Calculations on Zr5NbAu2 (P-4m2) with PET-OMat-S (machine-learned potential) (remark: without LO-TO splitting) yield a highest Γ-point phonon frequency of 236 cm-1.
Calculations on monoclinic ordered Hf0.25Zr0.25Ti0.5NiGe (Pm) (+2.25% shear, axes [010] and [001]) with HSE06 (remark: without LO-TO splitting) yield a highest Γ-point phonon frequency of 298 cm-1.
Calculations on Hf2S3Se (C2/m) with PET-MAD-S 1.6+D3(BJ) (machine-learned potential) (remark: without LO-TO splitting) yield a highest Γ-point phonon frequency of 318 cm-1.
With r2SCAN, we obtain for tetragonal GdAgGa2Al (I-4m2) (remark: without LO-TO splitting) a highest Γ-point phonon frequency of 269 cm-1.